With ωB97M-V//r2SCAN+rVV10, we obtain for the reaction N-H* + Hf(NMe2)4 → N-Hf(NMe2)3* + HNMe2 (Hf(NMe2)4 = tetrakis(dimethylamido)hafnium) at a full inhibitor layer of butanoic acid (bound by nPrCOOH + NH2* → C4H7O2* + NH3; 4.3 per nm²), less one molecule per cell, on amorphous Si₃N₄ surface with 4.3 NH₂ nm⁻² and 4.3 NH nm⁻² (1.16 nm² supercell) (remark: not checked against measurements; its edge-sharing tetrahedra may be unusually reactive; one patch of a glass that a learned potential made; the slab has a lower form) a reaction energy to the adsorbed products, relative to the separated reactants of 0.76 eV.